Calculated properties

With HSE06, we obtain for (V_O + N) near the interface of amorphous Al2O3 with overlying orthorhombic Hf0.5Zr0.5O2(100) (0.7 Å into the amorphous Al2O3 from interface 1) (remark: one site in one model; not checked against measurements) a binding energy (positive if bound) relative to a free N atom (charge 0 before and after) of 5.78 eV and a binding energy (positive if bound) relative to a free N atom (Fermi level at the CBM of orthorhombic Hf0.5Zr0.5O2) of 8.93 eV.